Calculated properties

When the reaction H* + H* → H2(g) (recombinative desorption) at the two atoms of one dimer (Si-H and Ge-H) on otherwise clean pseudomorphic Si₀.₇₅Ge₀.₂₅(001)-2×1 on Si (−1.0% in-plane strain) (lateral cell area of 2.36 nm²) is calculated with transition-state theory on r2SCAN+rVV10 (remark: this method missed its lab check on barriers; a higher saddle may lie on the way; one random arrangement of the alloy; other bonds change too; the surface rearranged as it relaxed), the log k (base 10, s⁻¹), 400 °C is -1.1, the log k (base 10, s⁻¹), 600 °C is 2.3, the log k (base 10, s⁻¹), 800 °C is 4.4 and the log k (base 10, s⁻¹), 1000 °C is 5.9. When the reaction O-H* + MoO2Cl2 → O-MoO2Cl* + HCl (first ligand exchange) on amorphous HfO₂ with 6.7 OH groups per square nanometer (lateral cell area of 1.19 nm²) is calculated with transition-state theory on HSE06-D3(BJ)//r2SCAN+rVV10 (remark: r2SCAN+rVV10 missed its lab check on barriers; one patch of a glass that a learned potential made; the products lie above the transition state; the saddle may be that of another motion), the lg(k/s⁻¹), adsorbed state → TS, at 100 °C is 5.1, the lg(k/s⁻¹), adsorbed state → TS, at 200 °C is 7.3, the lg(k/s⁻¹), adsorbed state → TS, at 300 °C is 8.7 and the lg(k/s⁻¹), adsorbed state → TS, at 400 °C is 9.6. We ran transition-state theory on rev-vdW-DF2//r2SCAN+rVV10 on the reaction N-H* + Hf(NEtMe)4 → N-Hf(NEtMe)3* + HNEtMe (first ligand exchange) on Si(100)-(2×1), with one NH2 and one H on each dimer, and every NH2 on the same side of the row (1.18 nm² cell) (remark: r2SCAN+rVV10 missed its lab check on barriers; crowded by its periodic images) and found that its lg(k/s⁻¹), adsorbed state → TS, at 100 °C is 8.8, its lg(k/s⁻¹), adsorbed state → TS, at 200 °C is 9.6, its lg(k/s⁻¹), adsorbed state → TS, at 300 °C is 10.1 and its lg(k/s⁻¹), adsorbed state → TS, at 400 °C is 10.5. When the etch step (*N)2(*NH)GeF + HF(g) + H2O(g) → (*N)2GeF2···*NH2 + H2O(g) (HF adding across the Ge-N back bond (to *NH), with H2O as the proton's relay; Ge in place of the reacting Si atom) on (0001)-oriented β-Si₃N₄ covered by NH₂ and NH species at respective areal densities of 6.0 and 6.0 per nm² (1.50 nm² slab model) is calculated with transition-state theory on rev-vdW-DF2//r2SCAN+rVV10 (remark: r2SCAN+rVV10 missed its lab check on barriers), the log₁₀[k(25 °C)/s⁻¹] for reaction from the adsorbed complex is -3.7, the log₁₀[k(250 °C)/s⁻¹] for reaction from the adsorbed complex is 2.9 and the log₁₀[k(600 °C)/s⁻¹] for reaction from the adsorbed complex is 6.5.